First-principles data

a zero-bias junction of w-ZnO(0001) with Nb-terminated NbN(111) on both sides (8 cation planes thick, rock-salt NbN strained to fit the film, single domain) was studied in r²SCAN+rVV10 (remark: not checked against measurements; an interface reacted), where its through-thickness strain in the middle of the film relative to bulk strained to the same in-plane lattice equals 0.3 %.
a tetragonal P4mm PbTiO₃(001) ferroelectric capacitor with Rh(001) electrodes under short-circuit boundary conditions (17 cation planes thick, ending in TiO2, fcc Rh strained to fit the film, abrupt single-domain model) was studied in r²SCAN+rVV10 (remark: not checked against measurements), where its through-thickness strain in the middle of the film relative to bulk strained to the same in-plane lattice equals -2.0 % and its bulk value of the average out-of-plane cation–anion polar shift equals 0.41 Å.
Within r²SCAN+rVV10, a (001)-oriented SrRuO₃/P4mm-PbTiO₃/SrRuO₃ heterostructure with RuO₂-terminated electrodes under short-circuit boundary conditions (17 cation planes thick, ending in PbO, cubic perovskite SrRuO3 strained to fit the film, abrupt single-domain model, with Ba in place of all the outermost cations at its top interface, polarized toward the top interface) (remark: not checked against measurements) is found to have a through-thickness strain in the middle of the film relative to bulk strained to the same in-plane lattice of -4.0 % and a bulk value of the average out-of-plane cation–anion polar shift of 0.41 Å.
Within r²SCAN+rVV10, a shorted capacitor of tetragonal (P4mm) PbTiO3 (001) between SrO-ended SrVO3(001) electrodes (17 cation planes thick, ending in TiO2, cubic perovskite SrVO3 strained to fit the film, abrupt single-domain model) (remark: not checked against measurements) is found to have a through-thickness strain in the middle of the film relative to bulk strained to the same in-plane lattice of -2.7 % and a bulk value of the average out-of-plane cation–anion polar shift of 0.41 Å.